Simulation summary

We ran HSE06 on an O vacancy with added NH near the interface of amorphous SiO₂ on amorphous InGaZnO₄ (6.4 Å into the amorphous InGaZnO4 from interface 1) (remark: one site in one model; the passivant doesn't stay bonded at the defect; a nearby site is lower; a lower state of another sort isn't counted; includes a wider rearrangement of the stack; an unsure charge correction; this method missed its lab check) and found that its (+6/+3) charge transition level above the a-InGaZnO₄ VBM is 1.53 eV. We ran TASK on S-decorated O vacancy near the interface of amorphous Al₂O₃ on amorphous InGaZnO₄ (0.6 Å into the amorphous Al2O3 from interface 1) (remark: one site in one model; one charge is only metastable; the glass itself may hold the carrier; the passivant doesn't stay bonded at the defect; includes a wider rearrangement of the stack; an unsure charge correction; its depth differs with its charge; the same calculation in HSE06 missed its lab check) and found that its (+6/+4) charge transition level above the a-InGaZnO₄ VBM is 0.10 eV. When C replacing O near the interface of an amorphous HfO₂ layer on amorphous InGaZnO₄ (0.9 Å into the amorphous InGaZnO4 from interface 1) is calculated with HSE06 (remark: one site in one model; one charge is only metastable; includes a wider rearrangement of the stack; this method missed its lab check), the (+4/+3) charge transition level above the a-InGaZnO₄ VBM is 4.23 eV, the (+2/+1) charge transition level above the a-InGaZnO₄ VBM is 4.37 eV, the (+2/0) charge transition level above the a-InGaZnO₄ VBM is 3.70 eV, the (0/-1) charge transition level above the a-InGaZnO₄ VBM is 5.22 eV and the (0/-2) charge transition level above the a-InGaZnO₄ VBM is 4.01 eV.